BEEF-vdW run on Ga4Mg2Zn3 [Fmmm, no. 69], In_Ga, 1 out of 16 finished: density of electronic states g(E) within roughly 0.4 eV on either side of the Fermi level = 0.342 states/eV per atom
r2SCAN meta-GGA run on δ-Al3Pd2, Cd_Pd, 1 out of 18 finished: density of electronic states g(E) within roughly 0.4 eV on either side of the Fermi level = 0.215 states/eV per atom
BEEF-vdW run on Au4HfMn [P4/mmm, no. 123] finished: density of electronic states g(E) within roughly 0.4 eV on either side of the Fermi level = 0.436 states/eV per atom, spin polarization P close to the Fermi level = 12.01 %, largest local spin magnetic moment μ_spin = 4.012 Bohr magnetons
r2SCAN meta-GGA run on MoW7 [Im-3m, no. 229], neutral V_W (next to 8 W), supercell of 32 atoms finished: density of electronic states g(E) within roughly 0.4 eV on either side of the Fermi level = 0.445 states/eV per atom